Computed values

## 4H-SiC in P63mc, Pd on Si's site, 4H polytype, charge 0, spin 1, on the hexagonal site of Si, about Cs symmetry, nucleus: Si with 4 C at 1.85 to 1.90 Å, 3.11 Å from the atom with the most spin, mean of 2 alike
HSE results
remark: the ground state is unsure; the isotropic part lacks core polarization
²⁹Si isotropic hyperfine coupling constant: 8.38 MHz
anisotropic part b of the silicon-29 hyperfine interaction (where A∥ = a + 2b): -0.17 MHz